With PET-OMat-S+D3(BJ) (machine-learned potential), we obtain for HfZr₄PtS₁₂ (hafnium zirconium platinum sulfide) (C2/m, no. 12) a B0 of 40 GPa.